{"formula": "Nb2MgRa3O9", "sg": "#164", "xc": "DFT-r2SCAN", "average Bader volume per Ra atom [Å^3]": 23.8, "average Bader volume per Mg atom [Å^3]": 5.0, "average Bader volume per Nb atom [Å^3]": 9.1, "average Bader volume per O atom [Å^3]": 13.4}
{"formula": "Al12SrO19", "sg": "#186", "xc": "DFT-r2SCAN", "average Bader volume per Sr atom [Å^3]": 15.5, "average Bader volume per Al atom [Å^3]": 3.3, "average Bader volume per O atom [Å^3]": 12.7}
{"formula": "Ho2Sb5", "sg": "P21/m", "xc": "r²SCAN+rVV10", "average Bader volume per Ho atom [Å^3]": 17.3, "average Bader volume per Sb atom [Å^3]": 31.9}
{"formula": "Sc4Zr2S9", "sg": "P-3c1", "xc": "DFT-r2SCAN", "average Bader volume per Sc atom [Å^3]": 10.3, "average Bader volume per Zr atom [Å^3]": 13.5, "average Bader volume per S atom [Å^3]": 27.9}
{"formula": "Al4Ga3Ba", "sg": "#123", "xc": "DFT-r2SCAN", "average Bader volume per Ba atom [Å^3]": 25.8, "average Bader volume per Ga atom [Å^3]": 27.3, "average Bader volume per Al atom [Å^3]": 15.1}
{"formula": "Nb3AgSe6", "sg": "#193", "xc": "DFT-r2SCAN", "average Bader volume per Ag atom [Å^3]": 19.3, "average Bader volume per Nb atom [Å^3]": 14.2, "average Bader volume per Se atom [Å^3]": 27.3}
{"formula": "SrCu2Ga2", "sg": "I4/mmm", "xc": "DFT-r2SCAN", "average Bader volume per Sr atom [Å^3]": 18.4, "average Bader volume per Cu atom [Å^3]": 18.9, "average Bader volume per Ga atom [Å^3]": 18.9}
{"formula": "Y2Co2Cu", "sg": "C2/c", "xc": "DFT-r2SCAN", "average Bader volume per Y atom [Å^3]": 16.1, "average Bader volume per Co atom [Å^3]": 19.3, "average Bader volume per Cu atom [Å^3]": 19.2}